| formula | space group | case | method | remark | result | experiment |
|---|---|---|---|---|---|---|
| monoclinic Al2 Bi2 Li3 | C2/m, monoclinic | constrained to the Li3In2Bi2 lattice | PBEsol | - | mean NN distance 2.759 Å; average distance from the Al site to its 5 nearest neighbors 2.844 Å | - |
| CdZn6Se2Te5 | R3m | - | Stillinger-Weber (force field) | without LO-TO splitting | ω_max(Γ) 305 cm⁻¹ | - |
| ScInN2 | P3m1 | -1.5% biaxial strain in the (0001) plane | PET-OMat-S+D3(BJ) (machine-learned potential) | - | volume per atom 14.7 A^3/atom | - |
| hexagonal Au1 Cd1 | P-6m2, hexagonal | - | revPBE | - | DOS within ~0.2 eV of E_F 0.321 states/eV per atom; modulus of rigidity (Hill average) 21.19 GPa; modulus of elasticity (Hill average) 58.66 GPa; elastic stiffness coefficient c11 91.57 GPa; elastic stiffness coefficient c12 69.34 GPa; elastic stiffness coefficient c13 79.95 GPa | - |
| orthorhombic Co2 Si2 Ta1 Ti1 | Pmn21, orthorhombic | [001] axis strained by +1.5%, remaining dimensions unchanged | AM05 | - | DOS within ~0.4 eV of E_F 0.653 states/eV per atom | - |
| O1 Zn1 | - | -1.6% axial strain in the [1-100] direction | Tersoff (force field) | - | lowest zone-centre optic mode frequency (negative when imaginary) 137.1 cm⁻¹ | - |
| monoclinic ordered Ge1.5Si1.5N4 | C2, monoclinic | [100] axis strained by +1%, remaining dimensions unchanged | PBE | - | mean NN distance 1.778 Å; minimum first-shell coordination distance d_min of Ge 1.851 Å; longest center-to-vertex distance in the Ge coordination polyhedron 1.886 Å | - |
| tetragonal Al4 Ba1 | I4/mmm, tetragonal | at a pressure of 4 GPa | PBEsol | - | volume per atom 21.6 A^3/atom | - |
| S2 W1 | - | 2D form | MS2 | - | ionisation energy 5.84 eV | - |
| hexagonal C5 Ta1 W4 | P-6m2, hexagonal | (0001) plane strained biaxially by +3% | PBEsol | - | volume per atom 11.0 A^3/atom | - |
| monoclinic Ga3 Sn1 | Cm, monoclinic | - | BLYP | - | lowest zone-centre optic mode frequency (negative when imaginary) 24.51 cm⁻¹ | - |
| orthorhombic Al1 Cu2 Ni1 | Cmmm, orthorhombic | - | PBE | - | volume per atom 12.3 A^3/atom | - |
| rhombohedral Al2 La1 Lu1 O6 | R32, rhombohedral | [0001] axis strained by +2%, remaining dimensions unchanged | PBEsol | - | electron effective mass m* 1.59 mₑ | - |
| CsAu2Cl3 | Cmcm | - | r2SCAN | - | density 5.757 g cm⁻³; mean NN distance 2.672 Å; lattice parameter a 9.642 Å; lattice parameter b 13.43 Å; lattice constant c 5.642 Å; average distance from the Au site to its 6 nearest neighbors 2.777 Å | - |
| orthorhombic ordered Hf0.5Ti0.5O2 | Pmc21, orthorhombic | (100) plane strained biaxially by -1.5% | r²SCAN+D3(BJ)-ATM | - | average electronic part of the relative permittivity 3.481; zero-frequency electronic refractive index (directional average) 1.866 | Hf0.5Ti0.5O2 (orthorhombic, Pbcn): refractive index = 2.08 (film, at 550 nm, as deposited, XPS Hf:Ti 0.48:0.52) |
| Ga1 In5 Te6 | - | 2D form | HSE06@PBE | - | calculated direct band gap 2.038 eV | - |